Calculated properties

According to r²SCAN on r²SCAN+rVV10 geometries, a surface Ga atom (bonded to 3 O, and to Cl of the adsorbate; 0.1 Å below the adsorbate-free surface's top heavy atom; one of 2 alike) beside the adsorbed product of the step HfCl4 → HfCl3* + Cl* on bare β-Ga2O3(010) (coverage 0.73 per nm²) (remark: the surface is metastable, as it has a lower form; the product may have lower forms) has a ground-state partial charge on Ga from Bader analysis of 1.82 e, a Q_Bader of Ga (final state, incl. core-hole charge) of 2.17 e and a highest minus lowest initial-state Ga 2p3/2 core-level shift (CLS) among like atoms of 0.29 eV.

According to r²SCAN, wz-AlN with a cation-site Sc concentration of 16.7% ((0001) film, εxx = εyy = +2%, single SQS cell (Al₄₀Sc₈N₄₈), single ferroelectric domain) (remark: not checked against measurements) has a piezoelectric strain coefficient d33,f of a clamped thin film, normal to the film plane of 10.60 pm/V.

At the HISS level, the cobalt interstitial in monoclinic HfO₂ (spin-polarized, total moment 0 μB at charge state -1 and 1 μB at charge state -2) (remark: a lower electronic state was found; one charge is never the lowest (negative U); from an extrapolated curve; such values missed their lab check) shows a Franck–Condon energy EFC in final charge state -2, from the ground-state geometry of initial charge state -1 of 1.14 eV.

At the HSE06 level, a defect pair of a lithium atom occupying a zinc lattice site and a nitrogen atom occupying an oxygen lattice site in InGaZnO₄ (P2/m, #10) (no cation disorder, lowest-energy defect geometry at each charge) (remark: not checked against measurements) shows a V_rel (q = -1, EF = VBM) of -1.0 Å^3 and an Ω_rel for q = -1 with EF at the conduction-band minimum of -4.7 Å^3.

At the r²SCAN+rVV10 level, the reaction Al(Me2amd)3* → Al vacancy + Al(Me2amd)3(g) (Me2amd = N,N'-dimethylacetamidinate) at a top Al atom (originally bonded to 3 O and 3 F) on fluorine-passivated α-Al₂O₃(0001) with 15.3 fluorine atoms per nm² (1.37 nm² surface cell) (remark: not checked against measurements; a state may be metastable) shows a desorption energy (E_des) of the etch product of 0.94 eV.

At the HSE06 level, an O atom (bonded to 2 Si at 1.62 to 1.63 Å with an angle of 148°; 2.0 Å from the defect's centre; 0.7 Å into the Si from the interface) at a Si dangling bond (backed by two Si and one O) with added F (charge 0; 0.7 Å into the Si from the interface) in a stack of SiO2 on Si(001) (remark: one small model of the interface) shows an IAO atomic charge of oxygen in the electronic ground state of -0.89 e.

At the DLPNO-CCSD(T)/CBS//B3LYP-D4 plus ωB97M-V/SMD solvation level, the reaction of OH⁻(aq) with the low-k SiOCH model cluster Si(OH)F₂-CH₃ that cleaves the Si–C bond (with 3 extra explicit water molecules and 1 M etchant, via an associative route) (remark: this method missed its lab check) shows a ΔGRC relative to isolated reactants (T = 25 °C) of -25.0 kJ/mol, a Gibbs activation energy ΔG‡ of TS1 measured from the separate reactants (2 H transfers with formation of the Si-O bond, 25 °C) of 42.0 kJ/mol, a relative Gibbs energy of the intermediate adduct (25 °C, separated reactants taken as zero) of -28.3 kJ/mol, a Gibbs free energy of TS2 (Si–C bond cleavage with 2 H transfers) relative to the separated reactants at 25 °C of 127.2 kJ/mol and a product-complex free energy at 25 °C, referenced to the free reactants of -135.7 kJ/mol.

At the r²SCAN+rVV10 level, the reaction O-Mo(NtBu)2(NMe2)* + H2O + H2O → O-Mo(NtBu)2(OH)* + HNMe2 + H2O (co-reactant's ligand exchange; following O-H* + Mo(NtBu)2(NMe2)2 → O-Mo(NtBu)2(NMe2)* + HNMe2; the grafted Mo is bonded to one O of the surface) on α-cristobalite SiO₂(101) with 4.9 Q3 silanols (single Si-OH) per nm² (1.63 nm² surface cell) shows a ZPE correction to the activation barrier, relative to the adsorbed state of -0.07 eV, a zero-point vibrational contribution to the energy of the activated complex, relative to the separated reactants of 0.12 eV, a zero-point correction to the co-adsorption energy of both molecules before reaction of 0.19 eV and a ΔE_ZPE of the overall reaction, from separated reactants to separated products of 0.06 eV.

At the ωB97M-V//ωB97X-D3(BJ) level, gaseous Hf(NMe2)3(OiPr) (name: tris(dimethylamido)(isopropoxo)hafnium) (remark: not checked against measurements) shows a vertical IP of 7.69 eV and an AIE of 6.98 eV.

According to r²SCAN+rVV10, the reaction Si-C + H2O → Si-OH + H-C of one molecule with one Si-C bond in amorphous SiOC (9 at.% C, no H, modeled as Si₄₂C₁₀O₆₄) (at one 1.98 Å bond picked for a low product, with the attacked Si bonded to 3 O and 1 C, and the leaving C to 4 Si at angles of 108°, 108° and 120° to the bond) (remark: the glass is a bond-switching model; other bonds change too) has a zero-point correction ΔE_ZPE for the intact molecule adjacent to the bond before reaction (vs. isolated molecule and pristine glass) of 0.15 eV.

At the PBE0-D3(BJ)//ωB97X-D3(BJ) level, the gas-phase ligand exchange Si(CH3)3(N(CH3)2) + Al(CH3)3 → Si(CH3)4 + Al(N(CH3)2)(CH3)2 (remark: not checked against measurements) shows an enthalpy of the singlet transition state relative to the separated reactants at 298 K of 55.1 kJ/mol.

At the transition-state theory on optB88-vdW//r²SCAN+rVV10 level, the reaction Mo(MeCp)(CO)2(NO) → O* + C8H7MoNO2* (Mo(MeCp)(CO)2(NO) = dicarbonyl(methylcyclopentadienyl)(nitrosyl)molybdenum) at a full inhibitor layer of (dimethylamino)trimethylsilane (bound by SiMe3(NMe2) → SiC5H14N* + ½ H2; 2.0 per nm²), less one molecule per cell, on bare (110) face of molybdenum (1.54 nm² surface unit cell, gas-phase pressure of 10 Pa) (remark: not checked against measurements; an unconfirmed saddle; with estimated vibrations) shows a log10 k_fwd (k_fwd in s⁻¹, adsorbed reactant) at 250 °C of 12.4.

According to rev-vdW-DF2, CH₂CHC on the (101̄1) surface of ruthenium (remark: this method missed its lab check) has a formation energy referenced to gas-phase CH₄ and H₂ of 1.84 eV.

According to B2GP-PLYP-D3(BJ)//ωB97X-D3(BJ), the gas-phase dissociative electron attachment e⁻ + MgH(tBu) → Mg(tBu)⁻ + H (remark: not checked against measurements) has a 0 K thermochemical threshold energy of 1.83 eV.

At the r²SCAN+rVV10 level, a Pbcn Hf₀.₅Zr₀.₅O₂ (010) slab in vacuum (6 cation layers) (indices in the a, b, c = 4.9, 5.7, 5.2 Å setting, Hf/Zr alternating plane by plane, after adsorption of 2 H₂O per side per 26 Å² cell) (remark: not checked against measurements; it may have no barrier to the lower form; sensitive to the arrangement of H; only metastable) shows an average bond length of 2-fold coordinated O at the surface with the higher vacuum level of 2.00 Å, a ⟨q_Bader⟩ of O bound to 2 cations at the higher-E_vac surface of -1.28 e, an average bond length of 3-fold coordinated O at the surface with the higher vacuum level of 2.11 Å, a ⟨q_Bader⟩ of O bound to 3 cations at the higher-E_vac surface of -1.34 e, an average bond length of OH bonded to 1 cation on the surface with the higher vacuum level of 2.10 Å and a mean QTAIM charge of OH bonded to 1 cation at the surface with the higher vacuum energy level of -0.70 e.

At the PBEsol level, an anatase TiO₂ supercell of 8 formula units with 1 Be substituting for Ti and 2 F for O (most stable of the configurations tested, unstressed, P1 space group, axes in the ideal anatase setting with a ≤ b) (remark: not checked against measurements; the cell is polar, so this may be a frozen ferroelectric's response; includes local shifts around the defects) shows an ionic polarization P_ion (nominal charges) of 17.5 μC/cm2.